DFT results

monoclinic ZrO₂ (P2₁/c, No. 14), C_O, on the O site with 3 Zr neighbours at a mean 2.09 Å, net spin 2 μB at charge +2 and 1 μB at charge +1, in a metastable form at charge +2 by HISS (remark: one charge is never the lowest (negative U)) → ΔQ (+2/+1) 2.09 amu^½ Å, max. atomic displacement, +2/+1 0.12 Å
4H-SiC (P63mc), Al on Si's site next to interstitial F, on the hexagonal site of Si, net spin 1 μB at charge -1 and 0 μB at charge -2 by HSE (remark: one charge is never the lowest (negative U); the pair isn't bound at some charges) → ΔQ (-1/-2) 1.87 amu^½ Å, max. atomic displacement, -1/-2 0.25 Å
diamond cubic Si (Fd-3m), Al on Si's site next to interstitial C, net spin 1 μB at charge 0 and 0 μB at charge -1, in a metastable form at charge 0 by HSE → ΔQ (0/-1) 0.94 amu^½ Å, max. atomic displacement, 0/-1 0.10 Å
alpha-Ge, Oᵢ–V_Ge, net spin 1 μB at charge -1 and 0 μB at charge -2 by DD-r²SCAN → ΔQ (-1/-2) 2.56 amu^½ Å, max. atomic displacement, -1/-2 0.14 Å
As vacancy near the pseudomorphic In₀.₅Ga₀.₅As/InP(001) interface, 0.8 Å into the In0.5Ga0.5As from interface 1, at a site bonded to 1 Ga + 3 In by HSE (remark: one site in one model; one charge is only metastable; this method missed its lab check) → ΔQ (+3/+1) 18.0 amu^½ Å
monoclinic HfO₂, Hᵢ–V_Hf, net spin 1 μB at charge 0 and 0 μB at charge -1 by DD-r²SCAN → ΔQ (0/-1) 3.49 amu^½ Å, max. atomic displacement, 0/-1 0.15 Å
sinoite (Si₂N₂O), F_O, net spin 1 μB at charge 0 and 0 μB at charge -1, in a metastable form at charge -1 by r²SCAN (remark: one charge is never the lowest (negative U)) → ΔQ (0/-1) 2.59 amu^½ Å, max. atomic displacement, 0/-1 0.40 Å
zincite (ZnO), Ir_Zn, net spin 0 μB at charge +3 and 1 μB at charge +2 by HSE → ΔQ (+3/+2) 3.37 amu^½ Å, max. atomic displacement, +3/+2 0.21 Å
Zn_Hf defect near the interface between amorphous HfO₂ and the amorphous InGaZn₄O₇ beneath it, 2.5 Å into the amorphous HfO2 from interface 1, at a site bonded to 7 O by HSE (remark: one site in one model; a metastable level; involves a charge at which the stack's own anions bond to each other; not converged with the cell's size; this method missed its lab check; includes rebonding) → ΔQ (+2/+1) 22.3 amu^½ Å
α-quartz SiO2 (P3221), C on O's site next to interstitial Li, net spin 1 μB at charge 0 and 0 μB at charge -1 by HSE → ΔQ (0/-1) 1.92 amu^½ Å, max. atomic displacement, 0/-1 0.14 Å
C (Fd-3m), Zn on C's site, net spin 3 μB at charge +1 and 2 μB at charge 0 by HSE (remark: the spin is unsure) → ΔQ (+1/0) 0.57 amu^½ Å, max. atomic displacement, +1/0 0.05 Å
In on Hf's site near the interface of amorphous HfO2 on amorphous In3GaZn2O8, 1.2 Å into the amorphous HfO2 from interface 2, at a site bonded to 6 O by HSE (remark: one site in one model; involves a charge at which the stack's own anions bond to each other; this method missed its lab check; includes rebonding) → ΔQ (+1/-1) 17.6 amu^½ Å
ZrHfO₄ (Pc, No. 7), Hᵢ–Y_Zr, net spin 1 μB at charge +1 and 0 μB at charge 0, in a metastable form at charge 0 by HISS (remark: the same atoms are lower as another defect) → ΔQ (+1/0) 3.39 amu^½ Å, max. atomic displacement, +1/0 0.17 Å
zinc-blende InP (F4̄3m, No. 216), Na_In, net spin 1 μB at charge -1 and 0 μB at charge -2 by DD-r²SCAN → ΔQ (-1/-2) 3.83 amu^½ Å, max. atomic displacement, -1/-2 0.34 Å
bixbyite In₂O₃, Nᵢ, net spin 1 μB at charge +4 and 0 μB at charge +3, in a metastable form at charge +3 by r²SCAN (remark: the same atoms are lower as another defect; one charge would lose its carrier to a band) → ΔQ (+4/+3) 3.11 amu^½ Å, max. atomic displacement, +4/+3 0.26 Å
alpha-Al₂O₃, Hᵢ–Si_Al, net spin 1 μB at charge +1 and 0 μB at charge 0, in a metastable form at charge +1 by HISS (remark: one charge is never the lowest (negative U)) → ΔQ (+1/0) 1.79 amu^½ Å, max. atomic displacement, +1/0 0.46 Å
2H-AlN, Cr_Al, net spin 2 μB at charge +1 and 3 μB at charge 0 by HSE → ΔQ (+1/0) 1.06 amu^½ Å, max. atomic displacement, +1/0 0.14 Å
β-Si3N4 (P63/m), B on Si's site next to O on N's site, on the N site with 3 Si neighbours at a mean 1.73 Å, net spin 0 μB at charge 0 and 1 μB at charge -1 by HISS (remark: one charge is never the lowest (negative U)) → ΔQ (0/-1) 1.36 amu^½ Å, max. atomic displacement, 0/-1 0.35 Å
O_i in the interfacial region of HfO₂ on Ge(001), 1.1 Å into the Ge from interface 1, the upper (001) face of Ge against HfO2, bonded to 2 Ge at charge +2, bonded to 1 Ge + 1 Hf at charge -2 by HSE (remark: one site in one model; a metastable level; includes a wider rearrangement of the stack; not converged with the cell's size; this method missed its lab check; includes rebonding) → ΔQ (+1/0) 15.1 amu^½ Å
rhombohedral AlLaO₃, Ca_La, net spin 2 μB at charge +1 and 1 μB at charge 0 by HISS → ΔQ (+1/0) 2.79 amu^½ Å, max. atomic displacement, +1/0 0.19 Å
N on O's site near the interface of SiO2 on the polar faces of Al0.25Ga0.75N, 5.5 Å into the amorphous SiO2 from interface 2, the N face, (000-1), of Al0.25Ga0.75N against SiO2, at a site bonded to 2 Si by HSE (remark: one site in one model; this method missed its lab check; includes rebonding) → ΔQ (+1/0) 13.7 amu^½ Å
wurtzite GaN (P63mc), Al on Ga's site next to a vacancy of Ga, net spin 1 μB at charge -2 and 0 μB at charge -3 by HISS → ΔQ (-2/-3) 1.68 amu^½ Å, max. atomic displacement, -2/-3 0.11 Å
zinc-blende GaP, Sb_Ga, net spin 0 μB at charge +2 and 1 μB at charge +1 by DD-r²SCAN → ΔQ (+2/+1) 1.83 amu^½ Å, max. atomic displacement, +2/+1 0.12 Å
beta-Ga₂O₃, Na_Ga, on the Ga site with 6 O neighbours at a mean 2.00 Å, net spin 0 μB at charge 0 and 1 μB at charge -1 by HISS → ΔQ (0/-1) 5.86 amu^½ Å, max. atomic displacement, 0/-1 0.81 Å
sphalerite-type CdTe, Ta_Cd, net spin 0 μB at charge +3 and 1 μB at charge +2 by DD-r²SCAN → ΔQ (+3/+2) 3.68 amu^½ Å, max. atomic displacement, +3/+2 0.09 Å
zinc-blende GaAs (F-43m), vacancy of Ga next to interstitial H, net spin 1 μB at charge -1 and 0 μB at charge -2 by DD-r²SCAN → ΔQ (-1/-2) 2.28 amu^½ Å, max. atomic displacement, -1/-2 0.10 Å
zinc-blende AlAs (F4̄3m, No. 216), O_As, net spin 0 μB at charge +1 and 1 μB at charge 0 by HSE → ΔQ (+1/0) 2.99 amu^½ Å, max. atomic displacement, +1/0 0.52 Å
zinc-blende SiGe (F4̄3m, No. 216), Au_Si, an ordered alloy, net spin 2 μB at charge +1 and 1 μB at charge 0 by HISS (remark: the spin is unsure) → ΔQ (+1/0) 3.70 amu^½ Å, max. atomic displacement, +1/0 0.18 Å
O_i point defect near the interface of a-Al₂O₃ on a-In₃GaZn₂O₈, 2.2 Å into the amorphous Al2O3 from interface 1, bonded to 1 Al + 1 In + 1 O at charge +2, bonded to 2 Al + 1 In at charge -2 by HSE (remark: one site in one model; the defect moves or rebonds away from this site; not converged with the cell's size; its depth differs with its charge; this method missed its lab check; includes rebonding) → ΔQ (-1/-2) 8.5 amu^½ Å
O_i in the interfacial region of SiO₂ on Si(110), 5.7 Å into the amorphous SiO2 from interface 2, bonded to 1 H + 1 O at charge 0, bonded to 1 H + 1 Si at charge -2 by HSE (remark: one site in one model; a metastable level; the defect moves or rebonds away from this site; not converged with the cell's size; this method missed its lab check; includes rebonding) → ΔQ (-1/-2) 11.5 amu^½ Å
O_i point defect near the interface of a-HfO₂ on a-InGaZnO₄, 1.1 Å into the amorphous InGaZnO4 from interface 1, bonded to 1 Hf + 1 O + 1 Zn at charge +2, bonded to 2 In + 1 Zn at charge -2 by HSE (remark: one site in one model; a metastable level; includes a wider rearrangement of the stack; the defect moves or rebonds away from this site; not converged with the cell's size; this method missed its lab check; includes rebonding) → ΔQ (0/-1) 46.2 amu^½ Å
O vacancy near the amorphous SiO₂/β-Ga₂O₃(2̄01) interface, 5.7 Å into the amorphous SiO2 from interface 1, at a site bonded to 2 Si by HSE (remark: one site in one model; not converged with the cell's size; this method missed its lab check; includes rebonding) → ΔQ (+2/0) 16.9 amu^½ Å